{"compound": "Al2 C2 Cr3 Ti1", "space_group": "P3m1", "method": "r²SCAN", "density [g/cm³]": 4.93, "energy above competing phases [meV/atom]": 98, "cohesive energy [eV/atom]": 4.98, "states at Fermi level [per eV per atom]": 0.37}